Formula, Space group, System, Theory, Remark, Vacuum work function [eV], experiment
NiSeS, R-3m, "2D sheet, 2 layers", LDA, -, 5.19, -
(001) Hf2C surface, Fd-3m, 13.8 Å film, PBEsol, -, 3.72, -
Au3In2Sb, Cmcm, "(010) surface, 11.1 Å film", MGGAC, -, 4.42, -
(110) CuNiCo surface, P4mm, 6.9 Å film, optB88-vdW, -, 4.60, -
Al2Y6C, -, "thin (111)-oriented layer, about 11 Å thick (on the ordered crystal's own axes), with Sn for the outermost Al", optPBE-vdW, -, 3.67, -
(110) AlCu2Ta surface, P4mm, 6.0 Å film, r2SCAN, -, 4.37, -
(001) tellurium surface, Pm-3m, 16.2 Å film, LDA, -, 4.80, "Te (P3121): work function 4.7 eV (polycrystal, preferred literature value)"
(110) CuNiCoTi surface, P4mm, 8.4 Å film, PBEsol, -, 4.60, -
CoNi2Cu, P4/mmm, "(110) surface, 5.2 Å film", HSE12s, "doubtful: the run may have ended in a false, metastable or unconverged electronic or spin state", 4.16, -
(101) Sn2Rh surface, I4/mcm, 8.5 Å film, HISS, -, 4.61, -
(100) RuBaP surface, P4/nmm, 8.1 Å film, PBEsol, -, 3.03, -
YZr2Ga, Cmcm, "(001) surface, 8.3 Å film", LDA, -, 3.61, -